First-principles data

When Al₃AsPSb in #20 is calculated with GGA-PBEsol, the formation energy is -0.33 eV per atom. When ZrTi3S4O4 in Cm is calculated with GGA-PBEsol, the formation energy is -2.16 eV per atom.